At the r2SCAN meta-GGA level, LaCu2Al4Si (P4/nmm) shows a partial DOS of La 5d states at EF per eV and La atom of 0.27, a partial DOS of La 4f states at EF per eV and La atom of 0.092, a partial DOS of Cu 3d states at EF per eV and Cu atom of 0.049, a partial DOS of Al 3p states at EF per eV and Al atom of 0.14 and a partial DOS of Si 3p states at EF per eV and Si atom of 0.18.
At the r2SCAN meta-GGA level, Al5NiCa (No. 123) shows a partial DOS of Ca 3d states at EF per eV and Ca atom of 0.30, a partial DOS of Ni 3d states at EF per eV and Ni atom of 0.26 and a partial DOS of Al 3p states at EF per eV and Al atom of 0.21.
At the r2SCAN meta-GGA level, Rh2GaSe4 (No. 227) shows a partial DOS of Ga 4s states at EF per eV and Ga atom of 0.11, a partial DOS of Ga 4p states at EF per eV and Ga atom of 0.087, a partial DOS of Rh 4d states at EF per eV and Rh atom of 0.30 and a partial DOS of Se 4p states at EF per eV and Se atom of 0.086.
According to r2SCAN meta-GGA, AlGaPt2La (No. 129) has a partial DOS of La 5d states at EF per eV and La atom of 0.86, a partial DOS of La 4f states at EF per eV and La atom of 0.098, a partial DOS of Pt 5d states at EF per eV and Pt atom of 0.29, a partial DOS of Ga 4s states at EF per eV and Ga atom of 0.036, a partial DOS of Ga 4p states at EF per eV and Ga atom of 0.55 and a partial DOS of Al 3p states at EF per eV and Al atom of 0.57.